Simulation summary

Task: estimate the HSE06 result for Cu2SnS3 in P-3m1, No. 164.
Answer: theoretical band gap 0.00 eV

Q: What does LAK give for PbHg3Te4 in R3m, No. 160?
A: The theoretical band gap is 0.24 eV.

Task: estimate the HSE06 result for Ge4SSeTe2 in C2/m, No. 12.
Answer: theoretical band gap 0.39 eV

Q: What does SOGGA give for Mg3Pd4Ga2 in P-3m1, No. 164 (+2.4% biaxial strain in the (0001) plane)?
A: The theoretical band gap is 0.00 eV.

Task: estimate the mBJ result for ScHI2 in R3m, No. 160 (+1.5% shear strain between [1-100] and [0001]).
Answer: theoretical band gap 2.52 eV

Q: What does TASK give for CTe2 in Pbcn, No. 60 (+2.4% biaxial strain in the (001) plane)?
A: The theoretical band gap is 1.82 eV.

Q: What does PBE0 give for MgCu2F12 in P-4m2, No. 115?
A: The theoretical band gap is 2.33 eV.

Task: estimate the HSE06+D3 result for GeF4 in C2/c, No. 15 (+2% biaxial strain in the (010) plane).
Answer: theoretical band gap 8.33 eV

Q: What does WC give for NaCuBrI in P3m1, No. 156?
A: The theoretical band gap is 1.67 eV.

Q: What does LMBJ give for Mg5Zn2Se3Te4 in R3m, No. 160?
A: The theoretical band gap is 2.54 eV.

Q: What does LDA give for MoSi2-type Ti2Pd in I4/mmm, No. 139 (+2.25% shear strain between [100] and [001])?
A: The theoretical band gap is 0.00 eV.

Q: What does HSE06+D3(BJ) give for AlSbSe4 in P2/m, No. 10?
A: The theoretical band gap is 0.00 eV.

Q: What does evGW0@PBEsol give for SnBrI in Pnma, No. 62 (+1.5% biaxial strain in the (001) plane, other dimensions held)?
A: The theoretical band gap is 3.41 eV.

Task: estimate the WC result for Sc3AlN4 in P2/m (+1.5% biaxial strain in the (100) plane).
Answer: theoretical band gap 0.17 eV

Q: What does LDA give for Mg4ZrAg5 in P4/mmm (-0.5% biaxial strain in the (110) plane)?
A: The theoretical band gap is 0.00 eV.

Q: What does LDA give for MoTlCl6 in Fm-3m, No. 225?
A: The theoretical band gap is 0.00 eV.